| crystal | space group | system | theory | result |
|---|---|---|---|---|
| LaNi3B | Imma | - | r2SCAN+rVV10 | energy of formation -0.4 eV/atom |
| Pd$_2$AuBi | Fm$\bar{3}$m | (110)-oriented surface | r2SCAN+rVV10 | surface energy 1.1 J/m2 |
| Tb$_3$Cu$_2$Ge$_4$ | C2/m | (310)-oriented surface | r²SCAN | adsorption energy of whole H2O in r2SCAN -0.97 eV |
| TiCoSi | Pnma | - | r²SCAN | net moment 0.3 μB/atom |
| FeCo$_3$ | Pm$\bar{3}$m | - | r²SCAN | calculated band gap 0.0 eV |
| Sr$_3$AlO | P4/mmm | - | r²SCAN | volume 28 Å³/atom |
| Ba$_3$Zn$_6$Si$_4$TeO$_{20}$ | C2/m | Vac$_{\mathrm{Zn}}^{0}$, at the Zn-rich extreme | r²SCAN | defect formation energy 6.5 eV |
| TiV$_3$N$_4$ | Pm$\bar{3}$m | spin polarisation off | r²SCAN | density 6.03 g/cm³; cohesive energy 6.08 eV/atom; states at Fermi level 0.724 per eV per atom |